Calculated properties

1. Pd6Cu5Ge (Cmmm), (010) facet, 12.6 Å thick film: PBEsol vacuum work function 4.91 eV
2. Ba2SrZn, (110) slab, thickness t ≈ 8 Å: PBEsol DOS near EF (about ±0.2 eV) 1.325 states/eV per atom
3. RbAuTe (P63/mmc), As substituting for Te, 1 in 8: BLYP+D3 (remark: doubtful: it includes the strain energy of another functional's geometry) substitutional energy 0.98 eV
4. LaP2 (Cc), substitutional samarium impurity at the lanthanum site (SmLa) (site 2 of 4), 1 out of 8: r2SCAN total spin moment ms of the cell 5 μB, highest spin magnetic moment among all atomic sites 5.360 μB
5. Pt5GaP (P4/mmm), neutral Ga vacancy, 28-atom cell, from the pure elements: r2SCAN formation enthalpy 2.40 eV
6. Zr5Te4 (I4/m), substitutional boron impurity at the tellurium site (BTe), 1 out of 12: HSE06 DOS near EF (about ±0.4 eV) 0.548 states/eV per atom
7. Fe6Ga (R-3m): HSE06 net spin moment 2.34 μB per atom
8. Pd5Sn (Cmmm), (010) facet, 11.4 Å thick film: HISS vacuum work function 4.83 eV
9. BaTiO3 (P21/m), substitutional cesium impurity at the barium site (CsBa), 1 out of 6: HSE06 substitutional energy 5.18 eV
10. TiAgCu4 (F-43m), neutral silver-on-copper antisite (AgCu), 24 atoms per supercell, pure elements as reference: HSE06 (remark: doubtful: it includes the strain energy of another functional's geometry) formation enthalpy 0.89 eV
11. NbNiB2 (Pnma), (001) facet, 8.1 Å thick film: vdW-DF3-opt2 (remark: doubtful: it includes the strain energy of another functional's geometry) surface energy σ 3.30 J/m2
12. AlB2-type YB2, substitutional potassium impurity at the yttrium site (KY), 1 out of 8: HSE06 DOS near EF (about ±0.4 eV) 0.236 states/eV per atom
13. LaCu4In (F-43m), substitutional strontium impurity at the lanthanum site (SrLa), 1 out of 4: r2SCAN substitutional energy 0.88 eV
14. Ni6AuIn4Bi (P-6m2), substitutional cadmium impurity at the indium site (CdIn) (site 2 of 3), 1 out of 12: r²SCAN+SOC (remark: doubtful: it includes the strain energy of another functional's geometry) substitutional energy 0.65 eV
15. Au5In2 (C2/c), (100) facet, 13.1 Å thick film: PBEsol nearest-neighbor distance averaged over all atoms 2.778 Å, slab thickness between the outermost nuclei 11.47 Å, minimum nearest-neighbour distance 2.738 Å
16. UIr2Ge2 (P4/nmm), (100) facet, 8.3 Å thick film: PBEsol (remark: not the ground state) surface energy σ 1.47 J/m2